DFT results

Calculations on K2PtIn2O6 [C2/m] with r2SCAN meta-GGA yield a mean Bader basin volume (K) of 18.9 Å³, a mean Bader basin volume (Pt) of 13.1 Å³, a mean Bader basin volume (In) of 12.3 Å³ and a mean Bader basin volume (O) of 14.5 Å³.

With r2SCAN+rVV10, we obtain for ZrNbSe<sub>4</sub> (zirconium niobium selenide) [P2/m] a nearest neighbours (Nb–Se) of 2.61 Å and a nearest neighbours (Zr–Se) of 2.67 Å.